DFT results

crystal; symmetry; method; remark; result
cubic intermetallic V₆RhAl; Pm3̄, no. 200; r2SCAN; metallic, and in good metals electrons carry most of the heat; "ratio of bulk modulus to shear modulus 2.22; compressional wave velocity 6.96 km/s; transverse sound velocity 3.69 km/s; Debye velocity 4.13 km/s; Debye temperature 517 K; κ_L,min 1.4 W m⁻¹ K⁻¹"
hexagonal cesium tungsten chloride (Cs₃W₂Cl₉); P6₃/mmc, no. 194; r²SCAN+U+rVV10; -; "average partial charge on cesium by Bader partitioning 0.88 e; average partial charge on tungsten by Bader partitioning 1.75 e; average partial charge on chlorine by Bader partitioning -0.68 e"
Ag2Au4Zn9; P-3m1; r2SCAN; -; ρ × λ (worst axis) 30.7 ×10⁻¹⁶ Ω m²
orthorhombic intermetallic ZrPtAl₂; Cmcm, no. 63; r2SCAN; -; "DOS(E_F) (with SOC) 0.32 per eV per atom; SOC-corrected cohesive energy 5.46 eV/atom"